DFT results

crystal & space group & case & functional & substitution energy [eV] \\
\hline
orthorhombic Li2CdSiO4 & Pmn21 & substitutional bismuth impurity at the silicon site, 1 in 4 & PET-OMat-S+D3(BJ) (machine-learned potential) & 7.56 \\